* HfF4(100), reaction Hf(OH)3* + F* + H2O(g) → Hf(OH)4* + HF(g) at a top Hf atom (originally bonded to 6 F), 1.52 nm² cell: RPBE//r2SCAN+rVV10 (remark: not checked against measurements) reaction energy ΔE for taking up the ligand 0.55 eV
* GaF3(01-12) at its fivefold site, reaction Ga* + F* + H2(g) → GaH* + HF(g) at a top Ga atom (originally bonded to 5 F), 2.01 nm² cell: RPBE//r2SCAN+rVV10 (remark: not checked against measurements; a state may be metastable) reaction energy ΔE for taking up the ligand 0.85 eV
* fluorinated (-111) facet of m-HfO2 carrying 18.3 F per square nanometre, reaction Hf(NMe3)* + NMe3(g) → Hf(NMe3)2* at a top Hf atom (originally bonded to 6 F; already out on the surface, 6.3 Å from its lattice site), reconstructed surface, 1.31 nm² cell: r2SCAN+rVV10 (remark: not checked against measurements; includes a rearrangement of the surface; the surface has many rebuilt forms, and lower ones may exist; the surface is metastable, as it has a lower form) reaction energy ΔE for taking up the ligand -1.40 eV
* five-coordinate site of ScF3(100), reaction Sc(C2H5)* + F* + C2H6(g) → Sc(C2H5)2* + HF(g) at a top Sc atom (originally bonded to 5 F), surface area of 1.62 nm² per cell: RPBE//r2SCAN+rVV10 (remark: not checked against measurements; includes a rearrangement of the surface) reaction energy ΔE for taking up the ligand 3.30 eV
* SnF4(001), reaction Sn(NMe3)* + NMe3(g) → Sn(NMe3)2* at a top Sn atom (originally bonded to 6 F), 1.65 nm² cell: ωB97M-V//r2SCAN+rVV10 (remark: not checked against measurements; a state may be metastable) reaction energy ΔE for taking up the ligand 0.47 eV
* rutile SnO2(110) fluorinated to a coverage of 9.3 F atoms/nm², reaction Sn* + F* + HBr(g) → SnBr* + HF(g) at a top Sn atom (originally bonded to 5 O and 1 F), surface area of 1.29 nm² per cell: r2SCAN+rVV10 (remark: not checked against measurements; sensitive to the slab's thickness) reaction energy ΔE for taking up the ligand -0.37 eV
* fluorinated bixbyite Y2O3(111), F areal density 3.1 × 10¹⁴ cm⁻², reaction Y(HCOO)* + F* + HCOOH(g) → Y(HCOO)2* + HF(g) at a top Y atom (originally bonded to 3 O and 3 F), surface area of 1.94 nm² per cell: RPBE//r2SCAN+rVV10 (remark: not checked against measurements; a state may be metastable) reaction energy ΔE for taking up the ligand 0.56 eV
* (111) surface of β-PbF2, reaction PbH* + F* + H2(g) → PbH2* + HF(g) at a top Pb atom (originally bonded to 7 F), surface area of 1.35 nm² per cell: RPBE//r2SCAN+rVV10 (remark: not checked against measurements; a state may be metastable; may include a rearrangement of the surface) reaction energy ΔE for taking up the ligand 1.17 eV
* (10-10) surface of LaCl3, reaction La(tfac)2* + Cl* + Htfac(g) → La(tfac)3* + HCl(g) (tfac = trifluoroacetylacetonate) at a top La atom (originally bonded to 8 Cl), surface area of 1.96 nm² per cell: HSE06-D3(BJ)//r2SCAN+rVV10 (remark: not checked against measurements) reaction energy ΔE for taking up the ligand 0.19 eV